Compound, Symmetry, Method, Remark, Result
Ga8TeSe7, P3m1, PBEsol+D3, -, hole effective mass m_h* harmonically averaged over directions 0.275 mₑ
Ni₇PtSi₈, Cm, GFN1-xTB (tight binding), doubtful: it relaxed to a cell whose proportions differ from the given one's by over 8%, average volume per atom 14.2 A^3/atom